Simulation summary

Formula  Symmetry  System  Theory  N(E) within ~0.2 eV of E$_{F}$ [states/eV per atom]
Sc$_{5}$Al$_{3}$ (100) surface  I4/mmm, no. 139  8.7 Å thick layer  HSE  0.819